Task: estimate the hybrid DFT (HSE06) result for Sc replacing La in A-lanthanum oxide (charge +1, spin 1/2, about Cs symmetry, nucleus: Sc with 4 O at 1.99 to 2.02 Å, part of the defect, 3.15 Å from the atom with the most spin) (remark: transition-metal guests' couplings missed their lab check).
Answer: a_iso(⁴⁵Sc) -8.63 MHz and anisotropic hyperfine constant b of ⁴⁵Sc (A∥ = a + 2b) -0.39 MHz

Q: What does hybrid DFT (HSE06) give for a complex of Lu replacing Hf and Sc replacing Hf in monoclinic hafnium oxide (charge -1, spin 1/2, about C1 symmetry, nucleus: Sc with 7 O at 2.06 to 2.25 Å, part of the defect, 2.1 Å from the atom with the most spin) (remark: transition-metal guests' couplings missed their lab check; this charge is never the stable one)?
A: The a_iso(⁴⁵Sc) is -15.0 MHz and the anisotropic hyperfine constant b of ⁴⁵Sc (A∥ = a + 2b) is 0.46 MHz.

Task: estimate the r²SCAN on HSE06 geometries result for a complex of F replacing O and Sc replacing Mg in magnesium oxide (MgO) (No. 225) (charge +1, spin 1/2, about C2v symmetry, nucleus: Sc with 5 O at 2.12 to 2.20 Å and 1 F at 2.26 Å, part of the defect and with the most spin) (remark: transition-metal guests' couplings missed their lab check; the orbital term is left out, and may be large).
Answer: a_iso(⁴⁵Sc) -95.4 MHz and anisotropic hyperfine constant b of ⁴⁵Sc (A∥ = a + 2b) -38.3 MHz

Q: What does r²SCAN on HSE06 geometries give for a complex of Sc replacing Si and the O interstitial in 4H-silicon carbide (4H polytype, charge +1, spin 1, on the quasi-cubic site of Si, about C1 symmetry, nucleus: Sc with 1 O at 2.03 Å and 5 C at 2.08 to 2.63 Å, part of the defect, 2.48 Å from the atom with the most spin) (remark: transition-metal guests' couplings missed their lab check; the ground state is unsure; the orbital term is left out, and may be large)?
A: The a_iso(⁴⁵Sc) is -0.33 MHz and the anisotropic hyperfine constant b of ⁴⁵Sc (A∥ = a + 2b) is 14.8 MHz.